Computed values

* CuCd₂BaO₄ (#38): MACE-MPA-0 (machine-learned potential) (remark: doubtful: the cell and its end members may not have kept one structure) ΔE_mix vs. Cmmm BaCu₃O₄ and Cmmm BaCd₃O₄ 39.42 meV atom⁻¹